Simulation summary

We ran DFT-HSE06 on an O–Si defect pair (O_{i}–Si_{Hf}) in baddeleyite-type HfO2 (lowest-energy structure taken separately for each charge) (remark: not checked against measurements) and found that its P_min (q = 0), lowest principal value of the elastic dipole tensor P_ij (P > 0 for expansion) is -1.0 eV, its median of the three elastic dipole tensor eigenvalues for the defect with charge 0 (positive when the crystal tends to expand) is 8.9 eV and its highest principal component of the elastic dipole tensor, P_max (charge state 0, positive for expansion of the host) is 12.0 eV.
When the B–vacancy pair (V_{Si}–B_{Si}) in diamond cubic Si [Fd-3m] (lowest-energy structure taken separately for each charge) is calculated with DD-r2SCAN (remark: the spin is unsure), the lowest eigenvalue of the elastic dipole tensor in charge state -1, with the Fermi level at the VBM (positive for lattice expansion) is -14.9 eV, the elastic dipole tensor, middle principal component, q = -1, E_F at VBM, positive if the defect expands the lattice is -14.9 eV and the largest principal elastic dipole component, q = -1, Fermi level referenced to and set at the VBM (positive sign for lattice dilation) is -8.3 eV.
When an O–As defect pair (O_{C}–As_{Si}) in 4H-SiC (lowest-energy structure taken separately for each charge) is calculated with DFT-r2SCAN (remark: the pair may not be bound; not checked against measurements), the lowest eigenvalue of the elastic dipole tensor in charge state +3, with the Fermi level at the VBM (positive for lattice expansion) is -1.2 eV, the elastic dipole tensor, middle principal component, q = +3, E_F at VBM, positive if the defect expands the lattice is 5.7 eV and the largest principal elastic dipole component, q = +3, Fermi level referenced to and set at the VBM (positive sign for lattice dilation) is 5.7 eV.
When a vacancy–Ca defect pair (V_{Al}–Ca_{Al}) in 2H-AlN (in the lowest-lying minimum on its diffusion path) is calculated with DFT-HSE06 (remark: the pair may not be bound; not checked against measurements), the lowest eigenvalue of the elastic dipole tensor in charge state -4, with the Fermi level at the VBM (positive for lattice expansion) is -6.3 eV, the elastic dipole tensor, middle principal component, q = -4, E_F at VBM, positive if the defect expands the lattice is 44.6 eV and the largest principal elastic dipole component, q = -4, Fermi level referenced to and set at the VBM (positive sign for lattice dilation) is 45.2 eV.